Computed values

When VCu2KBr8 in P-1 is calculated with r2SCAN+rVV10, the ΔHf is -0.87 eV atom⁻¹.